- NiRhSc2 [Fm-3m]: DFT (r2SCAN) colour CIELAB (L*) 66, colour CIELAB (a*) 14, colour CIELAB (b*) 7, colour CIELAB (C*) 15
- Ba2Ge3Zn [Fmmm]: DFT (r2SCAN) colour CIELAB (L*) 71, colour CIELAB (a*) -5, colour CIELAB (b*) 3, colour CIELAB (C*) 6
- In7Mg4Sn [P-1]: DFT (r2SCAN) colour CIELAB (L*) 95, colour CIELAB (a*) 0.00, colour CIELAB (b*) -1, colour CIELAB (C*) 1
- Ag2Ga3Mg4 [C2/m]: DFT (r2SCAN) colour CIELAB (L*) 91, colour CIELAB (a*) -1, colour CIELAB (b*) -1, colour CIELAB (C*) 1